Calculations on Ca7Pd4Sn13 (space group P4/m, No. 83) with r2SCAN yield a Fermi-level DOS including spin-orbit effects of 0.38 per eV per atom.
Calculations on Mg2AuGe (space group P4/mmm) with r2SCAN yield a Fermi-level DOS including spin-orbit effects of 0.32 per eV per atom.
With r2SCAN, we obtain for NbSnBi (space group Fddd, No. 70) a Fermi-level DOS including spin-orbit effects of 0.41 per eV per atom.
Calculations on PdAu2Te4 (space group Imma, No. 74) with r²SCAN+rVV10 yield a Fermi-level DOS including spin-orbit effects of 0.53 per eV per atom.
Calculations on Tb2Ir3Ge5 (space group Ibam) with r2SCAN yield a Fermi-level DOS including spin-orbit effects of 0.33 per eV per atom.
With r2SCAN, we obtain for YbNi3 (space group R-3m) a Fermi-level DOS including spin-orbit effects of 2.25 per eV per atom.
With r2SCAN, we obtain for Mg4PdPt3 (space group R-3m, No. 166) a Fermi-level DOS including spin-orbit effects of 0.39 per eV per atom.
With r2SCAN, we obtain for ScMgAuGa (space group F-43m, No. 216) a Fermi-level DOS including spin-orbit effects of 0.31 per eV per atom.
With r2SCAN, we obtain for CuAu14Si (space group Amm2, No. 38) a Fermi-level DOS including spin-orbit effects of 0.30 per eV per atom.
Calculations on Sc2InIrO8 (space group Cmmm, No. 65) with r2SCAN yield a Fermi-level DOS including spin-orbit effects of 0.22 per eV per atom.
Calculations on VIrAl2 (space group Fm-3m, No. 225) with r2SCAN yield a Fermi-level DOS including spin-orbit effects of 0.39 per eV per atom and a cohesive energy including spin-orbit coupling of 5.31 eV atom⁻¹.
Calculations on LaYPtGa (space group Amm2) with r2SCAN yield a Fermi-level DOS including spin-orbit effects of 0.65 per eV per atom.
Calculations on Y3Cu2Sn4 (space group C2/m, No. 12) with r2SCAN yield a Fermi-level DOS including spin-orbit effects of 0.28 per eV per atom.
Calculations on CoTaTe4 (space group Pmn2_1, No. 31) with r²SCAN+rVV10 yield a Fermi-level DOS including spin-orbit effects of 0.13 per eV per atom.
With r2SCAN, we obtain for Ta3Nb2In (space group C2/m, No. 12) a Fermi-level DOS including spin-orbit effects of 0.87 per eV per atom.
Calculations on La2IrAu3Al4 (space group P-4m2, No. 115) with r2SCAN yield a Fermi-level DOS including spin-orbit effects of 0.53 per eV per atom.
With r2SCAN, we obtain for Fe2PdPt9 (space group P4/mmm) a Fermi-level DOS including spin-orbit effects of 0.75 per eV per atom.
Calculations on Sr3Au4In4 (space group Immm, No. 71) with r2SCAN yield a Fermi-level DOS including spin-orbit effects of 0.39 per eV per atom.
With r2SCAN, we obtain for CoInSn3 (space group C2/m, No. 12) a Fermi-level DOS including spin-orbit effects of 0.41 per eV per atom.
Calculations on Hf4SbAsP2 (space group P-6m2, No. 187) with r2SCAN yield a Fermi-level DOS including spin-orbit effects of 0.20 per eV per atom.
Calculations on Hf3Cu8 (space group Pnma, No. 62) with r2SCAN yield a Fermi-level DOS including spin-orbit effects of 0.57 per eV per atom and a cohesive energy including spin-orbit coupling of 4.65 eV atom⁻¹.
With r2SCAN, we obtain for MoRhPt (space group Imm2) a Fermi-level DOS including spin-orbit effects of 0.61 per eV per atom.
Calculations on Sr2MnPt3As4 (space group P-4m2, No. 115) with r2SCAN yield a Fermi-level DOS including spin-orbit effects of 0.30 per eV per atom.
With r2SCAN, we obtain for MoFe2Pt9 (space group P4/mmm, No. 123) a Fermi-level DOS including spin-orbit effects of 0.69 per eV per atom.
With r²SCAN+rVV10, we obtain for La4BiSb3 (space group I4/mmm) a Fermi-level DOS including spin-orbit effects of 0.10 per eV per atom.
Calculations on Bi3Se3S (space group P2_1/m, No. 11) with r²SCAN+rVV10 yield a Fermi-level DOS including spin-orbit effects of 0.32 per eV per atom.
With r²SCAN+rVV10, we obtain for PdSn4S3 (space group Pm) a Fermi-level DOS including spin-orbit effects of 0.16 per eV per atom.
Calculations on Ca5PdAu4 (space group P4/mmm, No. 123) with r2SCAN yield a Fermi-level DOS including spin-orbit effects of 0.49 per eV per atom.
With r2SCAN, we obtain for Nb2V2W3 (space group C2/m) a Fermi-level DOS including spin-orbit effects of 0.90 per eV per atom and a cohesive energy including spin-orbit coupling of 6.40 eV atom⁻¹.
With r2SCAN, we obtain for Ca2Au4InAl3 (space group P-4m2) a Fermi-level DOS including spin-orbit effects of 0.38 per eV per atom.
With r2SCAN, we obtain for Mg4Pt3Au (space group P4/mmm, No. 123) a Fermi-level DOS including spin-orbit effects of 0.22 per eV per atom.
With r2SCAN, we obtain for Y5Pt4 (space group Pnma, No. 62) a Fermi-level DOS including spin-orbit effects of 0.69 per eV per atom and a cohesive energy including spin-orbit coupling of 5.76 eV atom⁻¹.